Al<sub>2</sub>Zn<sub>9</sub>Y<sub>3</sub>(123) (No. 71) (2 Zn termination above Zn) was studied in r²SCAN, where its isotropic surface stress f (tensile positive) equals 0.8 N/m. Ni<sub>4</sub>Ti<sub>3</sub>(11-20) (No. 148) (a half layer of Ni termination above Ti) was studied in r²SCAN, where its isotropic surface stress f (tensile positive) equals 1.7 N/m. Within r²SCAN, Cu<sub>2</sub>Y(001) (No. 74) (Y termination above 2 Cu) is found to have an isotropic surface stress f (tensile positive) of 1.3 N/m. The (001) surface of LaScSb (I4/mmm) (ending in La over Sb) was studied in r2SCAN+rVV10, where its isotropic surface stress f (tensile positive) equals 0.0 N/m. Na<sub>2</sub>O<sub>2</sub>·8H<sub>2</sub>O(100) (No. 15) (H termination above O) was studied in r2SCAN+rVV10, where its isotropic surface stress f (tensile positive) equals 0.1 N/m. Within r2SCAN+rVV10, the (0001) surface of RbYTe2 (P63/mmc) (ending in half a plane of Rb over Te) (remark: The ionisation energy lies outside the usual range, so it may be wrong) is found to have an isotropic surface stress f (tensile positive) of -0.1 N/m. SmK<sub>3</sub>As<sub>2</sub>S<sub>8</sub>(010) (No. 15) (K<sub>2</sub>S<sub>2</sub> (out of K<sub>3</sub>S<sub>2</sub>) termination above 2 As) was studied in r2SCAN+rVV10 (remark: 4f levels left out), where its isotropic surface stress f (tensile positive) equals 0.2 N/m. MoPt2-type Ni<sub>2</sub>V(110) (Ni2V termination above Ni2V) was studied in r²SCAN, where its isotropic surface stress f (tensile positive) equals 3.0 N/m. GaCaN(110) (No. 129) (GaCaN termination above GaCaN) was studied in r²SCAN, where its isotropic surface stress f (tensile positive) equals 1.4 N/m. Ga<sub>8</sub>Cu<sub>3</sub>Mo<sub>2</sub>(100) (No. 220) (a half layer of Cu termination above Mo<sub>2</sub>Cu) was studied in r²SCAN, where its isotropic surface stress f (tensile positive) equals 0.9 N/m. Bi<sub>2</sub>SrO<sub>6</sub>(0001) (No. 193) (a half layer of Sr termination above 3 O) was studied in r²SCAN, where its isotropic surface stress f (tensile positive) equals -1.3 N/m. Within r²SCAN, Ag<sub>2</sub>PdS<sub>2</sub>O<sub>8</sub>(010) (No. 2) (O termination above AgSO) is found to have an isotropic surface stress f (tensile positive) of 1.1 N/m. Within r²SCAN, Co<sub>3</sub>Ge<sub>4</sub>(010) (No. 12) (Co<sub>3</sub>Ge<sub>4</sub> termination above Co<sub>3</sub>Ge<sub>4</sub>) is found to have an isotropic surface stress f (tensile positive) of 1.4 N/m. Fe<sub>7</sub>Si(101) (No. 139) (a half layer of Si termination above Fe) was studied in r²SCAN, where its isotropic surface stress f (tensile positive) equals 1.6 N/m. Within r²SCAN, Cr<sub>3</sub>InMn<sub>2</sub>Se<sub>8</sub>(0001) (No. 166) (a half layer of In termination above Mn) is found to have an isotropic surface stress f (tensile positive) of 1.1 N/m. Ir<sub>2</sub>Si(100) (No. 62) (Ir termination above Ir) was studied in r²SCAN, where its isotropic surface stress f (tensile positive) equals 3.2 N/m. Within r2SCAN+rVV10, the (011) surface of KU2Se6 (Immm) (ending in Se over U) is found to have an isotropic surface stress f (tensile positive) of 0.7 N/m. Within r²SCAN, the (110) surface of Y5Al3C4 (P4/mbm) (ending in half a plane of Al over Al) is found to have an isotropic surface stress f (tensile positive) of 1.8 N/m. C14 Fe<sub>2</sub>Nb(10-10) (Nb<sub>2</sub>Fe termination above 2 Fe) was studied in r²SCAN, where its isotropic surface stress f (tensile positive) equals 2.0 N/m. AgYTe<sub>2</sub>(100) (No. 113) (Te termination above YAg) was studied in r2SCAN+rVV10, where its isotropic surface stress f (tensile positive) equals 0.9 N/m. Within r²SCAN, Y<sub>2</sub>CuS<sub>2</sub>O<sub>14</sub>Te<sub>2</sub>(010) (No. 2) (O termination above O and Te) is found to have an isotropic surface stress f (tensile positive) of 0.1 N/m. Within r²SCAN, PtMg<sub>2</sub>Sr(001) (No. 63) (Mg termination above SrPt) is found to have an isotropic surface stress f (tensile positive) of 0.8 N/m. The (010) surface of Dy3Fe2Si3 (Cmcm) (ending in 2 Dy over 2 Si) was studied in r²SCAN, where its isotropic surface stress f (tensile positive) equals 0.8 N/m. The (001) surface of Ni5Pt2 (C2/m) (ending in half a plane of Ni over Pt) was studied in r²SCAN, where its isotropic surface stress f (tensile positive) equals 2.4 N/m.